- H-passivated Si(100)-2×1 with each dimer atom bonded to one H, reaction Si-H* + SnCl4 → Si-Cl* + SnHCl3, surface cell area 1.18 nm²: optB88-vdW//r²SCAN+rVV10 (remark: r2SCAN+rVV10 missed its lab check on barriers) ETS − EIS, with the adsorbed state as initial state (IS) 0.92 eV, transition-state level, with the zero of energy at the separated reactants 0.41 eV
- La2O3 (0001) (hexagonal, hydroxylated, 10.0 OH/nm²), reaction O-H* + AlMe2Cl → O-AlMeCl* + CH4 (first ligand exchange), 1.20 nm² supercell: ωB97M-V//r²SCAN+rVV10 (remark: r2SCAN+rVV10 missed its lab check on barriers; a higher saddle may lie on the way; a lower path may exist) surface reaction barrier from the adsorbed reactant, E_act 1.03 eV, ΔE‡ measured from the infinitely separated reactants -1.76 eV, reverse barrier from the adsorbed products 2.12 eV
- amorphous SiO2 slab with 4.1 Si-bound CH3 groups per nm² of surface, etch step (*O)3Si(CH3) + HF(g) + HF(g) → (*O)2SiF(CH3) + *OH + HF(g) (HF breaking the Si-O back bond, with a second HF as the proton's relay), surface Si with pre-reaction bonds to O of 1.61, 1.64 and 1.66 Å and to C of 1.84 Å, of which the 1.66 Å one breaks, lateral cell area 1.45 nm²: RPBE//r²SCAN+rVV10 (remark: r2SCAN+rVV10 missed its lab check on barriers; may include the release of crowding strain; one patch of a glass that a learned potential made; one site of one small amorphous model) E(TS) − E(adsorbed reactants) 1.25 eV, transition-state energy minus the sum of the isolated reactant energies 0.87 eV, reverse barrier from the adsorbed products 2.65 eV
- hydroxylated ZnO (wurtzite) (0001), 5.6 bridging OH/nm^2, reaction O-H* + Sn(OMe)4 → O-Sn(OMe)3* + MeOH (first ligand exchange), 1.08 nm² supercell: rev-vdW-DF2//r²SCAN+rVV10 (remark: r2SCAN+rVV10 missed its lab check on barriers; other bonds change too; the polar slab has an unscreened field) surface reaction barrier from the adsorbed reactant, E_act 0.63 eV, overall energy barrier including desorption (largest rise from any state to a later one) 1.16 eV
- clean amorphous Al2O3 surface, ligand transfer O* + BF3 → O-BF2* + F*, which hands F to a top Al atom (originally bonded to 3 O), 1.11 nm² supercell: r²SCAN+rVV10 (remark: not checked against measurements; no saddle was found; one patch of a glass that a learned potential made; the barrier from the intact adsorbed state is unknown) activation barrier from the start of the path 0.00 eV
- pristine Ru(0001), reaction Mo(MeCp)(CO)2(NO) → Mo(MeCp)(CO)(NO)* + CO* (Mo(MeCp)(CO)2(NO) = dicarbonyl(methylcyclopentadienyl)(nitrosyl)molybdenum), surface cell area 1.01 nm²: r²SCAN+rVV10 (remark: this method missed its lab check on barriers; a structure isn't fully relaxed) ETS − EIS, with the adsorbed state as initial state (IS) 0.50 eV, transition-state level, with the zero of energy at the separated reactants -4.50 eV
- pristine W(110), reaction CF3COOH → C2OF3* + O* + H* (in which further bonds part too), surface cell area 1.13 nm²: rev-vdW-DF2//r²SCAN+rVV10 (remark: r2SCAN+rVV10 missed its lab check on barriers) ETS − EIS, with the adsorbed state as initial state (IS) 0.61 eV, transition-state level, with the zero of energy at the separated reactants -1.55 eV
- β-Si3N4(0001) with surface group densities of 6.0 nm⁻² for OH and 6.0 nm⁻² for NH, etch step (*N)SiF3 + H2O(g) → *NH + SiF3(OH)(g) (H2O breaking the last Si-N back bond; once the site has reacted with 2 HF), cell area 1.50 nm²: rev-vdW-DF2//r²SCAN+rVV10 (remark: r2SCAN+rVV10 missed its lab check on barriers; the surface is metastable, as it has a lower form) E(TS) − E(adsorbed reactants) 1.41 eV, transition-state energy minus the sum of the isolated reactant energies 0.84 eV, reverse barrier from the adsorbed products 1.92 eV
- amorphous TiO2 with 4.1 OH per 100 Å² of surface, reaction OH* + Hacac → acac* + H2O (Hacac = acetylacetone (enol)), surface cell area 1.46 nm²: HSE06-D3(BJ)//r²SCAN+rVV10 (remark: r2SCAN+rVV10 missed its lab check on barriers; one patch of a glass that a learned potential made) ETS − EIS, with the adsorbed state as initial state (IS) 0.01 eV, transition-state level, with the zero of energy at the separated reactants -1.16 eV
- otherwise H-terminated Ge(001)-(2×1), reaction Ge2H6(g) → GeH3* + GeH3* (dissociative adsorption) at the two atoms of one dimer (bare Ge and bare Ge), 2.56 nm² supercell: HSE06-D3(BJ)//r²SCAN+rVV10 (remark: r2SCAN+rVV10 missed its lab check on barriers) surface reaction barrier from the adsorbed reactant, E_act 0.98 eV, ΔE‡ measured from the infinitely separated reactants 0.25 eV, energetic span of the reaction path (largest rise from any state to a later one) 0.98 eV
- TiN(111) ending in a complete oxygen layer at the would-be nitrogen sites, with every third O atom bonded to H, reaction O-H* + Mo(MeCp)(CO)2(NO) → O-Mo(CO)2(NO)* + MeCpH (Mo(MeCp)(CO)2(NO) = dicarbonyl(methylcyclopentadienyl)(nitrosyl)molybdenum), surface cell area 0.93 nm²: optB88-vdW//r²SCAN+rVV10 (remark: r2SCAN+rVV10 missed its lab check on barriers; the path was followed in a higher electronic state) ETS − EIS, with the adsorbed state as initial state (IS) 1.37 eV, transition-state level, with the zero of energy at the separated reactants 0.35 eV
- pristine Mo(110), reaction Mo(C6H6)2 → C12H11Mo* + H* (by C-H scission) at a full inhibitor layer of acetic acid (bound by AcOH → C2H3O* + O* + ½ H2; 3.9 per nm²), surface cell area 1.54 nm²: optB88-vdW//r²SCAN+rVV10 (remark: not checked against measurements; the top may be a constrained point on the way into the layer) ETS − EIS, with the adsorbed state as initial state (IS) 2.57 eV
- otherwise clean Si(001)-2×1, with its top layer of Ge, reaction SiH2CH3* → SiH(CH3)* + H* (decomposition of an adsorbed fragment; the group's H moves to a surface Ge atom that is three or more bonds from its site, and its Si atom bonds to a surface Ge atom that is two bonds from its site) at the two atoms of one dimer (Ge-SiH2CH3 and Ge-H), 2.36 nm² cell: rev-vdW-DF2//r²SCAN+rVV10 (remark: r2SCAN+rVV10 missed its lab check on barriers; a state with two lone dangling bonds may have a lower, spin-polarized form; the saddle may be that of another motion) activation energy barrier (Ea) 1.41 eV, reverse barrier 0.96 eV
- monoclinic HfO2(-111) hydroxylated with 2.3 terminal OH, 2.3 bridging OH and 2.3 H2O per nm², etch step *Hf + *OH + HF(g) + HF(g) → *Hf-F + HF(g) + H2O(g) (HF turning OH into H2O, with a second HF as the proton's relay), 1.31 nm² supercell: HSE06-D3(BJ)//r²SCAN+rVV10 (remark: not checked against measurements; a barrierless path may exist; a higher saddle may lie on the way; a lower path may exist; the saddle covers only a later part of the step) activation barrier from the start of the path 0.04 eV, relative energy of the transition state, with the separated reactants as zero -2.20 eV